Ca2CdSb2 (Pnma) / r2SCAN+rVV10 / net magnetization: 0.00 μ_B/atom
GeAs₂Te₄ (R3̄m) / r2SCAN+rVV10 / net magnetization: 0.00 μ_B/atom
Ca7ZnV8O16 (C2/m) / HSE06 / net magnetization: 0.00 μ_B/atom
Pd2Si (P-62m) / revTPSS / net magnetization: 0.00 μ_B/atom
Hf₅Pt (P4/mmm) / r2SCAN+rVV10 / net magnetization: 0.00 μ_B/atom
Ag₂CdSiSe₂S₂ (C2) / HSE06 / net magnetization: 0.00 μ_B/atom
ZrMn₂ (R3̄m) / r2SCAN / net magnetization: 0.72 μ_B/atom
Ca₁₂V₇MoO₃₂ (P1) / r2SCAN (remark: the magnetic order is undecided) / net magnetization: 0.02 μ_B/atom
Hf₂Mo₂C₃ (C2/m) / r2SCAN / net magnetization: 0.00 μ_B/atom
BaCu₂GeS₄ (I4̄2m) / r2SCAN / net magnetization: 0.00 μ_B/atom
SiAs2Se4 (R-3m) / rev-vdW-DF2 / net magnetization: 0.00 μ_B/atom
Ba2Ga6O11 (Pnnm) / HSE06 / net magnetization: 0.00 μ_B/atom
Bi₈CuGa₁₆S₃₁ (P1) / r2SCAN (remark: the magnetic order is undecided) / net magnetization: 0.02 μ_B/atom
Bi₃GaO₆ (Cmc2₁) / HSE06 / net magnetization: 0.00 μ_B/atom
Pb₂Nb₂O₇ (Cmc2₁) / HSE06 / net magnetization: 0.00 μ_B/atom
Hf3Zn11 (Cmmm) / r2SCAN / net magnetization: 0.00 μ_B/atom